The reaction O-H* + SiMe3Cl + pyridine → O-SiMe3* + pyridine·HCl (first ligand exchange) on α-cristobalite SiO<sub>2</sub>(101) terminated by 4.9 non-geminal single silanol groups per nm² (cell cross-section 1.63 nm² parallel to the surface) was studied in rev-vdW-DF2//r2SCAN+rVV10 (remark: not checked against measurements), where its joint adsorption energy of the two molecules in the pre-reaction state, bound if negative equals -1.34 eV, its E(separated products) − E(separated reactants) equals -0.69 eV, its E(separated products, best site found) − E(separated reactants) equals -0.79 eV, its energy change from separated reactants to products still adsorbed on the surface equals -1.53 eV and its energy needed to release the adsorbed product into the gas phase equals 0.84 eV.